DFT results

hybrid DFT (HSE06) run on monoclinic HfO₂, Sr–Cu defect pair (Sr_{Hf}–Cuᵢ), charge +2, spin 1/2, about C1 symmetry, nucleus: Sr with 7 O at 2.28 to 2.53 Å, part of the defect, 2.37 Å from the atom with the most spin finished: C_Q(⁸⁷Sr) = -85.3 MHz, quadrupole asymmetry parameter = 0.83, Voronoi spin population of the atom = 0.019 electrons, l = 0 projected spin population in the atom's PAW sphere = 0.007 electrons, PAW-sphere p spin population of the atom = 0.011 electrons, d-orbital spin population in the atom's PAW sphere = 0.011 electrons
rev-vdW-DF2 with HSE06 band edges run on MgAl₂O₄ spinel in Fd-3m, #227, Nb substitutional on Al, Δμ_i = 0 for all elements, relative to the elemental phases (remark: not checked against measurements) finished: formation energy with the Fermi level at midgap = 3.36 eV, preferred defect charge q with the electron chemical potential at mid-gap = 2 e
HSE06 on r2SCAN+rVV10 geometries run on α-In₂Se₃-like monolayer Al₂O₃, AbCaB stacking (octahedral metals, centred middle anion), cell fixed to the polar form (remark: not checked against measurements) finished: ΔE relative to the polar phase = 25.64 meV per 5-atom cell
HISS run on N replacing O near the interface of an amorphous SiO₂ layer on amorphous InGaZnO₄, 1.1 angstroms inside the InGaZnO₄ (amorphous) from interface 2 (remark: one site in one model; a metastable level in HSE06; includes a wider rearrangement of the stack; the same calculation in HSE06 missed its lab check) finished: defect level (+2/+1) above E_V of a-InGaZnO₄ = 2.01 eV, defect level (+1/0) above E_V of a-InGaZnO₄ = 1.61 eV
r2SCAN with HSE06 band edges run on cubic Al3 Ga1 P4 in P-43m, #215, Cr interstitial, alloy with ordered site occupancies (remark: a lower state may be missing; a charge may not be stable) finished: zero-phonon line energy E_ZPL for capture of an electron by the defect with charge +2 = 2.08 eV, lattice reorganization energy λ (e⁻ capture, initial q = +2) = 0.15 eV, average phonon energy for electron capture in charge state +2 = 48 meV, lower bound on the HR factor for electron capture at charge +2 = 3.2, classical electron capture barrier for charge state +2 = 6.09 eV, emission linewidth at room temperature for electron capture by the +2 charge state = 0.24 eV
DD-RSH-CAM run on orthorhombic C1 N4 Si2 in Aea2, #41, Pt interstitial (remark: a lower state may be missing; spin-orbit coupling matters here, and is left out; less sure for a partly filled d or f shell; a charge may not be stable; this method missed its lab check) finished: transition level ε(0/-1) measured from the VBM = 4.94 eV, transition level ε(0/-1) measured down from the CBM = 2.51 eV, transition level ε(-1/-2) measured from the VBM = 5.09 eV, transition level ε(-1/-2) measured down from the CBM = 2.37 eV
LAK on r2SCAN geometries run on amorphous In-Ga-Zn oxide (In:Ga:Zn = 2:3:1), O atom (bonded to 1 In and 2 Ga; 2.69 Å from the defect) at an O vacancy with one H 3.0 Å away (charge -1; as H on metal; the missing O was bonded to 2 Ga and 1 Zn; the metals nearest to the vacant site are Zn at 1.8 Å, In at 2.0 Å, In at 2.5 Å, Ga at 3.3 Å and Ga at 3.5 Å) (remark: such values missed their lab check; a learned potential made the glass; metals trap two of the electrons, and in HSE06 such forms are almost never as stable as charge +1; includes a lasting rearrangement of the glass) finished: ¹⁷O quadrupolar coupling constant C_Q = 5.03 MHz
PBEsol on r2SCAN geometries run on cubic Mo3 Si1 in Pm-3n, #223, vacancy-mediated Os diffusion, substituting for Mo, as a complex with a vacant Mo site (remark: not checked against measurements) finished: vacancy–solute binding energy, positive for attraction = 0.47 eV
HSE06 on r2SCAN+rVV10 geometries run on 4-layer GaS with AbbA CaaC AbbA BaaB stacking, site letters run upward through the stack, cations lowercase and anions uppercase (remark: not checked against measurements) finished: VBM at Γ relative to the vacuum level above = -6.275 eV, projected weight of the highest-energy valence band state on layer 1 from the bottom = 14 %, projected weight of the highest-energy valence band state on layer 2 from the bottom = 38 %, projected weight of the highest-energy valence band state on layer 3 from the bottom = 36 %, projected weight of the highest-energy valence band state on layer 4 from the bottom = 12 %, CBM at M vs. vacuum (top surface) = -3.723 eV
ωB97M-V//r2SCAN+rVV10 run on fluorinated monoclinic ZrO2(-111), with 18.0 F per nm², reaction ZrI2* + 2 F* → Zr vacancy + ZrF2I2(g) at a top Zr atom (originally bonded to 6 F; already out on the surface, 6.4 Å from its lattice site), in a rebuilt form of the surface, 1.33 nm² cell (remark: not checked against measurements; a state may be metastable; the surface has many rebuilt forms, and lower ones may exist; the surface is metastable, as it has a lower form) finished: energy cost of releasing the etch product from the surface into the gas phase = 2.48 eV
PBEsol on HSE06 geometries run on sinoite (Si₂N₂O), C–N defect pair (C_{N}–N_{O}), charge -1, spin 1/2, about C1 symmetry, nucleus: N with 2 Si at 1.62 Å, part of the defect, 2.76 Å from the atom with the most spin finished: isotropic hyperfine parameter A_iso of ¹⁴N = 32.3 MHz, ¹⁴N anisotropic hyperfine constant b (A∥ = a + 2b) = 6.51 MHz, ¹⁴N NQCC = 0.97 MHz, Voronoi spin population of the atom = 0.146 electrons
RPBE on rescaled r2SCAN geometries run on cubic Al1 Os1 in Pm-3m, #221, freestanding 0.64-nm-thick (110)-oriented thin film, 3-layer slab (remark: this method missed its lab check on elements' work functions) finished: Φ = 4.71 eV
DFT (r2SCAN) run on amorphous gallium-zinc oxide (5:1 Ga:Zn), O atom (bonded to 3 Ga; 3.02 Å from the defect) at an O vacancy with one H 2.4 Å away (charge -1; as H on metal; the missing O was bonded to 3 Ga; the metals nearest to the vacant site are Ga at 1.5 Å, Ga at 1.7 Å, Ga at 2.1 Å, Ga at 3.1 Å and Zn at 3.4 Å) (remark: not checked against measurements; a learned potential made the glass; metals trap two of the electrons; without the cell's charged background, about 0.2 eV higher per unit of positive charge; with the core hole its sign may differ) finished: ΔE_B(O 1s, initial state) with respect to the pristine-film O average = -0.48 eV, initial-state O 1s core-level shift (CLS) from the same atom's binding energy in the pristine structure = -0.31 eV
r2SCAN+rVV10 run on bare Cu(111), C atom (in a molecule with no bond to the surface; bonded to 3 H and C) of intact adsorbed Si(nPr)Cl3, coverage 1.14 per nm² (remark: at best metastable, as a reacted form is lower) finished: shortest C–H bond length = 1.09 Å, maximum bond distance r_max(C–H) = 1.10 Å, d_C-C = 1.52 Å, vertical distance above the highest heavy atom of the adsorbate-free surface = 3.5 Å
r2SCAN on HSE06 geometries run on low quartz (SiO₂), Hf–N defect pair (Hf_{Si}–N_{O}), charge +1, spin 1, about C1 symmetry, nucleus: Hf with 5 O at 1.88 to 2.86 Å and 1 N at 2.33 Å, part of the defect, 2.33 Å from the atom with the most spin finished: Voronoi spin population of the atom = -0.025 electrons
RPBE on rescaled rev-vdW-DF2 geometries run on S/Pt(111), 2.1 S/nm², most stable site (remark: the same calculation in rev-vdW-DF2 missed its lab check on pure metals) finished: S adsorption energy E_ads referenced to gas-phase H₂S minus H₂ (negative values are exothermic) = -1.55 eV